Calculated properties

At the rVV10 level, SbF3 (Ama2) (at 2 GPa) (remark: doubtful: it relaxed to a cell whose proportions differ from the given one's by over 8%; without LO-TO splitting) shows a maximum zone-center phonon frequency (no LO-TO splitting) of 510 cm⁻¹.
According to r²SCAN, monoclinic BiO6Ra2Y (C2/m) (remark: without LO-TO splitting) has a maximum zone-center phonon frequency (no LO-TO splitting) of 683 cm⁻¹.
At the r²SCAN level, SnV2O6 (C2/c) (on the lattice of SnNb2O6) (remark: without LO-TO splitting) shows a maximum zone-center phonon frequency (no LO-TO splitting) of 908 cm⁻¹.
At the r²SCAN level, orthorhombic As2B4PSb (Pmm2) (remark: without LO-TO splitting) shows a maximum zone-center phonon frequency (no LO-TO splitting) of 757 cm⁻¹.
According to GGA-PBEsol, rhombohedral O6PbSc2Sn (R3) (under biaxial strain of +3% in the (0001) plane, other dimensions fixed) (remark: without LO-TO splitting) has a maximum zone-center phonon frequency (no LO-TO splitting) of 596 cm⁻¹.
According to HSE, AuBe5-type HfNi5 (remark: without LO-TO splitting) has a maximum zone-center phonon frequency (no LO-TO splitting) of 402 cm⁻¹.
At the r2SCAN+D3(BJ) level, Zr3S2Se4 (P-3m1) (remark: without LO-TO splitting) shows a maximum zone-center phonon frequency (no LO-TO splitting) of 327 cm⁻¹.
At the PET-OMAD-S (machine-learned potential) level, hexagonal SZr2 (P63/mmc) (uniaxially strained by -1.5% along [0001]) (remark: without LO-TO splitting) shows a maximum zone-center phonon frequency (no LO-TO splitting) of 327 cm⁻¹.